First-principles data

MoP2 (Cmc21), -1% biaxial strain in the (100) plane | PBEsol | lowest Γ-point phonon frequency excluding acoustic modes (imaginary reported as negative): 220.5 1/cm
Al₃PAs₂ (I-4m2, No. 119) | PBEsol | lowest Γ-point phonon frequency excluding acoustic modes (imaginary reported as negative): 88.24 1/cm | average high-frequency dielectric constant: 9.148 | lattice thermal conductivity at 300 K, averaged over x, y and z: 43.57 W/mK | lattice thermal conductivity κ⊥ (normal to c) at 300 K: 47.99 W/mK | isotopically pure lattice thermal conductivity κ_pure at 300 K, averaged over x, y and z: 43.57 W/mK | zero-frequency electronic refractive index (directional average): 3.025
SrCaPt₂Ga (Imm2, No. 44), -1.5% biaxial (010) strain at constant perpendicular cell length | PBEsol | lowest Γ-point phonon frequency excluding acoustic modes (imaginary reported as negative): 87.25 1/cm
CsScCdCl₆ (P312, No. 149) | PET-MAD-S 1.6 (machine-learned potential) | lowest Γ-point phonon frequency excluding acoustic modes (imaginary reported as negative): 48.45 1/cm
Si₂CN₄ (Aea2, No. 41), uniaxially strained by -1.2% along [100] | GFN1-xTB (tight binding) | lowest Γ-point phonon frequency excluding acoustic modes (imaginary reported as negative): 118.8 1/cm
HfSn₂S₅Se (P3m1, No. 156) | r2SCAN+D3(BJ) | lowest Γ-point phonon frequency excluding acoustic modes (imaginary reported as negative): 18.71 1/cm
Hf₂ZrSe₄Te₂ (P3m1, No. 156) | r2SCAN+D3(BJ) | lowest Γ-point phonon frequency excluding acoustic modes (imaginary reported as negative): 17.29 1/cm
orthorhombic SnSe (Pnma, No. 62), uniaxially strained by +1.6% along [100] | rVV10 | lowest Γ-point phonon frequency excluding acoustic modes (imaginary reported as negative): 20.48 1/cm
NbCuZn (P-6m2, No. 187) | PET-MAD-S 1.6 (machine-learned potential) | lowest Γ-point phonon frequency excluding acoustic modes (imaginary reported as negative): 94.54 1/cm
La4Cd3Ga (R-3m) | PET-OMAD-S (machine-learned potential) | lowest Γ-point phonon frequency excluding acoustic modes (imaginary reported as negative): 29.25 1/cm
NaCaLuF₆ (P3, No. 143) | SevenNet-0 (machine-learned potential) | lowest Γ-point phonon frequency excluding acoustic modes (imaginary reported as negative): 72.36 1/cm
Ca₄As₂HBr (R-3m, No. 166), constrained to the Sr₄As₂HBr lattice | r2SCAN | lowest Γ-point phonon frequency excluding acoustic modes (imaginary reported as negative): -291.5 1/cm | average high-frequency dielectric constant: 5.294 | zero-frequency electronic refractive index (directional average): 2.301 | optical birefringence (extraordinary minus ordinary): -0.160
Ti₂WNi (Fm-3m, No. 225), uniaxially strained by +1.5% along [001] | HSE06 | lowest Γ-point phonon frequency excluding acoustic modes (imaginary reported as negative): 189.4 1/cm
WNi4 (R-3m) | PBEsol | lowest Γ-point phonon frequency excluding acoustic modes (imaginary reported as negative): 75.19 1/cm
CrCu5 (Cmmm), on the lattice of CrRh5 | PBEsol | lowest Γ-point phonon frequency excluding acoustic modes (imaginary reported as negative): 124.4 1/cm
Cs₂BaMgI₂Br₄ (I4/mmm, No. 139) | PBEsol | lowest Γ-point phonon frequency excluding acoustic modes (imaginary reported as negative): -30.98 1/cm | average high-frequency dielectric constant: 3.284 | zero-frequency electronic refractive index (directional average): 1.812 | optical birefringence (extraordinary minus ordinary): 0.036
CsRbNaAlH₆ (F-43m, No. 216), +1% biaxial (001) strain at constant perpendicular cell length | PBEsol | lowest Γ-point phonon frequency excluding acoustic modes (imaginary reported as negative): 82.26 1/cm | average high-frequency dielectric constant: 3.687 | zero-frequency electronic refractive index (directional average): 1.920 | optical birefringence (extraordinary minus ordinary): -0.003
Mn₆InGaC₂ (Fm-3m, No. 225), uniaxially strained by +2% along [001] | PBEsol | lowest Γ-point phonon frequency excluding acoustic modes (imaginary reported as negative): 100.5 1/cm
InGa₃NP₂As (Pmm2, No. 25) | MACE-MPA-0 (machine-learned potential) | lowest Γ-point phonon frequency excluding acoustic modes (imaginary reported as negative): 69.02 1/cm
TaIr₂Ni (P4/mmm, No. 123) | HSE06 | lowest Γ-point phonon frequency excluding acoustic modes (imaginary reported as negative): 121.6 1/cm
H3SBr (R3m), +3% uniaxial strain along [1-100], other dimensions held | BEEF-vdW (remark: doubtful: it relaxed to a cell whose proportions differ from the given one's by over 8%) | lowest Γ-point phonon frequency excluding acoustic modes (imaginary reported as negative): 79.88 1/cm
Hf4RhZn (P4/mmm), +1% biaxial strain in the (001) plane | r2SCAN | lowest Γ-point phonon frequency excluding acoustic modes (imaginary reported as negative): 60.83 1/cm
Ti₆P (P-31m, No. 162) | r2SCAN | lowest Γ-point phonon frequency excluding acoustic modes (imaginary reported as negative): 50.21 1/cm
KCoO₂ (P4/nmm, No. 129), -1% (001) biaxial strain | B3LYP (remark: not the ground state) | lowest Γ-point phonon frequency excluding acoustic modes (imaginary reported as negative): 104.5 1/cm